With r²SCAN+rVV10, we obtain for BaCa2SbP (P4mm) (calculated at 600 K) a lattice thermal conductivity (a) of 1.5 W/(m K), a lattice thermal conductivity (b) of 1.5 W/(m K) and a lattice thermal conductivity (c) of 0.79 W/(m K).

With r²SCAN+U+rVV10, we obtain for α-cobalt diiodide (calculated at 300 K) a lattice thermal conductivity (a) of 2.9 W/(m K), a lattice thermal conductivity (b) of 2.9 W/(m K) and a lattice thermal conductivity (c) of 0.63 W/(m K).

With r²SCAN+U, we obtain for CrSnO(BO3) (Pnma) (calculated at 300 K) a lattice thermal conductivity (a) of 7.7 W/(m K), a lattice thermal conductivity (b) of 12 W/(m K) and a lattice thermal conductivity (c) of 9.1 W/(m K).

With r2SCAN, we obtain for 2H-CuAlO2 (P63/mmc) (at 300 K) a lattice thermal conductivity of 64 W/(m K), an isotopically pure lattice thermal conductivity of 65 W/(m K), a lattice thermal conductivity in 100 nm grains of 31 W/(m K), a lattice thermal diffusivity of 22 mm²/s, an isochoric heat capacity of 2.95 MJ/(m³ K) and a heat capacity weighted anharmonic linewidth percent of frequency of 1.4. Measurements on CuAlO2 (delafossite, R-3m) find a thermal conductivity of 3.5 W/(m K) (298 K).